Calculated properties

Mn2AlSi2 (space group P-3m1, trigonal); r2SCAN meta-GGA (remark: not the ground state); calculated density 4.660 g cm⁻³; ⟨d_NN⟩ 2.340 Å; lattice parameter a 4.130 Å; cell parameter along the c axis 4.655 Å; avg. NN distance at the Mn site (11 neighbors) 2.543 Å